RuWN$_{2}$ (P3m1), neutral N vacancy (V$_\text{N}$) (next to 1 Ru and 3 W), 36 atoms per supercell, pure elements as reference by DFT (PBE) => E$_{f}$ 0.79 eV
MgZn$_{2}$O$_{3}$ (P3m1), neutral O self-interstitial (O$_\text{i}$), 36 atoms per supercell, pure elements as reference by SevenNet-l3i5 (machine-learned potential) => E$_{f}$ 1.67 eV
Ta2CN (P3m1), neutral C vacancy, 36-atom cell, from the pure elements by DFT (r2SCAN) => E$_{f}$ 0.35 eV
Ga$_{2}$AlAs$_{3}$ (P3m1), neutral Ga-on-Al antisite (Ga$_\text{Al}$), 24 atoms per supercell, pure elements as reference by SCAN (remark: doubtful: it includes the strain energy of another functional's geometry) => E$_{f}$ 0.45 eV